First-principles data

Crystal	Space group	Case	Method	E_vac − E_VBM [eV]
(110)-oriented ordered PbS₀.₆Se₀.₄ surface	C2/m	film thickness 8.0 Å	r2SCAN+SOC	4.81